DFT results

Task: estimate the r2SCAN result for N on O's site in amorphous InGaZnO4 (at an O site originally bonded to In at 2.06 Å, Zn at 2.16 Å, In at 2.21 Å, In at 2.24 Å) (remark: a learned potential made the glass; not checked against measurements, and a related check on crystals missed; one site in one model; includes a lasting rearrangement of the glass).
Answer: reaction energy ΔE for V_O (charge 0) + ½N2 → filled site (charge -1) with EF at the conduction band minimum (negative if favourable) 0.58 eV and reaction energy ΔE for V_O (charge +2) + ½N2 → filled site (charge -1) with EF at the conduction band minimum (negative if favourable) 0.13 eV